Computed values

| formula | system | method | highest occupied level of the slab (relative to vacuum) [eV] | lowest unoccupied level of the slab (relative to vacuum) [eV] |
|---|---|---|---|---|
| hydroxylated monoclinic HfO2(-111), with 2.3 terminal OH and 2.3 bridging OH per nm² | inhibitor layer of (dimethylamino)trimethylsilane (bound by SiMe3(NMe2) + H* → SiC3H9* + C2H7N), 1.31 nm² cell, 0.8 molecules per nm² | r2SCAN+rVV10 | -6.65 | -1.98 |